Formula	Case	Theory	Remark	0 K thermochemical limit for the reaction [eV]
gas-phase electron-impact dissociative ionization BCl3(PH3) + e⁻ → Cl⁺ + BCl2(PH3) + 2e⁻	-	r²SCAN-D4//ωB97X-D3(BJ)	not checked against measurements	17.28
reaction Nb(OH)2(g) + e⁻ → Nb(OH)⁺(g) + OH(g) + 2e⁻	-	PBE0-D3(BJ)//ωB97X-D3(BJ)	not checked against measurements	11.97
gas-phase dissociative ionization e⁻ + AuMe(PMe3) → AuMe⁺ + PMe3 + 2 e⁻	-	r²SCAN-D4//ωB97X-D3(BJ)	not checked against measurements	11.55
dissociative attachment process e + PtI3 → I⁻ + PtI2 in the gas phase	-	CCSD(T)//ωB97X-D3(BJ)	not checked against measurements	-1.65
gas-phase reaction e + Ir(O2CH)2 → Ir(O2CH)⁻ + O2CH (dissociative attachment, rearranged anion)	-	ωB97M-V//ωB97X-D3(BJ)	not checked against measurements; a ground state's spin is unsure	3.14
gas-phase dissociative electron attachment e⁻ + HfEtCl → HfCl⁻ + C2H5	-	PBE0-D3(BJ)//ωB97X-D3(BJ)	not checked against measurements; the spin-orbit correction may lower a closed shell slightly too much	2.34
electron-induced fragmentation of a free Nb(SH) molecule into a singly charged niobium cation, neutral SH and 2 outgoing electrons	-	CCSD(T)//ωB97X-D3(BJ)	not checked against measurements; an atom's spin-orbit lowering may be too small	10.33
gas-phase electron-impact dissociative ionization SbHCl + e⁻ → H⁺ + SbCl + 2e⁻	-	PBE0-D3(BJ)//ωB97X-D3(BJ)	not checked against measurements	16.09
gas-phase electron-impact dissociative ionization SiCl(NH2)3 + e⁻ → Cl⁺ + Si(NH2)3 + 2e⁻	-	CCSD(T)//ωB97X-D3(BJ)	not checked against measurements	18.03
the gas-phase dissociative ionization e⁻ + Mo(CO)3(CNMe) → Mo(CO)2(CNMe) + CO⁺ + 2 e⁻	CNMe: methyl isocyanide	PBE0-D3(BJ)//ωB97X-D3(BJ)	not checked against measurements	15.91
process e⁻ + Sc(SiH3)3 → Sc(SiH3)2⁻ + SiH3 (DEA, gas phase)	-	ωB97M-V//ωB97X-D3(BJ)	not checked against measurements; a ground state's spin is unsure; spin-contaminated	0.69
gas-phase DEA reaction SiFBr + e⁻ → SiF⁻ + Br	-	r²SCAN-D4//ωB97X-D3(BJ)	not checked against measurements	2.95
gas-phase dissociative ionization e⁻ + HfCl4(py) → HfCl3(py)⁺ + Cl + 2 e⁻	py: pyridine	ωB97M-V//ωB97X-D3(BJ)	not checked against measurements	10.38
gas-phase dissociative electron attachment e⁻ + AlH2(iBu) → AlH(iBu)⁻ + H	-	CCSD(T)//ωB97X-D3(BJ)	not checked against measurements	2.49
the gas-phase dissociative ionization e⁻ + Rh(MeCp)(CO)2 → Rh(MeCp)(CO) + CO⁺ + 2 e⁻	-	B2GP-PLYP-D3(BJ)//ωB97X-D3(BJ)	not checked against measurements; a ground state's spin is unsure	16.50
gas-phase ion-pair formation e⁻ + InH3(SMe2) → InH2(SMe2)⁺ + H⁻ + e⁻	-	CCSD(T)//ωB97X-D3(BJ)	not checked against measurements	8.00
dissociative ionization of gas-phase CoCl(NH2) by electron impact to give Co(NH2)⁺ + Cl + 2e⁻	-	PBE0-D3(BJ)//ωB97X-D3(BJ)	not checked against measurements	11.73
OAc⁻ formation via the gas-phase ion-pair process Al(OAc) + e → OAc⁻ + Al⁺ + e	-	CCSD(T)//ωB97X-D3(BJ)	not checked against measurements	8.15
gas-phase electron-impact dissociative ionization C2F5I + e⁻ → F⁺ + CF3CFI + 2e⁻	parent molecule: pentafluoroiodoethane	ωB97M-V//ωB97X-D3(BJ)	-	22.33
dissociative ionization of gas-phase LuCl3 by electron impact to give LuCl2⁺ + Cl + 2e⁻	-	B2GP-PLYP-D3(BJ)//ωB97X-D3(BJ)	not checked against measurements	12.14
gas-phase electron-impact dissociative ionization FeI3 + e⁻ → I⁺ + FeI2 + 2e⁻	-	B2GP-PLYP-D3(BJ)//ωB97X-D3(BJ)	not checked against measurements; includes a large, rough spin-orbit shift	11.49
electron-induced dipolar dissociation of gaseous CHF2 into H⁻ and CF2⁺	-	PBE0-D3(BJ)//ωB97X-D3(BJ)	not checked against measurements	13.44
dissociative ionization of gas-phase ReOCl3 by electron impact to give ReCl3⁺ + O + 2e⁻	-	PBE0-D3(BJ)//ωB97X-D3(BJ)	not checked against measurements	14.37
gas-phase dissociative attachment (e + SnH3(CF3) → CF3⁻ + SnH3)	-	r²SCAN-D4//ωB97X-D3(BJ)	not checked against measurements	1.09
gas-phase ion-pair formation e⁻ + Si(OMe)2(OtBu) → Si(OMe)2⁺ + OtBu⁻ + e⁻	-	PBE0-D3(BJ)//ωB97X-D3(BJ)	not checked against measurements	9.63
gas-phase DEA reaction MoHCl3 + e⁻ → MoHCl2⁻ + Cl	-	r²SCAN-D4//ωB97X-D3(BJ)	not checked against measurements	1.73
gas-phase electron-impact dissociative ionization HfH2F2 + e⁻ → H⁺ + HfHF2 + 2e⁻	-	PBE0-D3(BJ)//ωB97X-D3(BJ)	not checked against measurements	16.93
the gas-phase dissociative electron attachment e⁻ + WSF3 → WSF2⁻ + F	-	CCSD(T)//ωB97X-D3(BJ)	not checked against measurements; some of this molecule's thresholds have a large triples correction	3.11
gas-phase ion-pair formation e⁻ + AlH2(OtBu) → AlH2⁻ + OtBu⁺ (rearranged) + e⁻	-	r²SCAN-D4//ωB97X-D3(BJ)	not checked against measurements	9.73
the gas-phase ion-pair formation e⁻ + MoCl2Br3 → MoCl2Br2⁺ + Br⁻ + e⁻	-	CCSD(T)//ωB97X-D3(BJ)	not checked against measurements; some of this molecule's thresholds have a large triples correction	6.56
the gas-phase dissociative ionization e⁻ + HfCpBr → HfBr + Cp⁺ + 2 e⁻	-	PBE0-D3(BJ)//ωB97X-D3(BJ)	not checked against measurements; a ground state's spin is unsure	12.99
gas-phase dissociative ionization e⁻ + GaCl2(Me-amd) → GaCl2 + Me-amd⁺ (rearranged) + 2 e⁻	Me-amd: N,N'-dimethylacetamidinato	ωB97M-V//ωB97X-D3(BJ)	not checked against measurements	12.29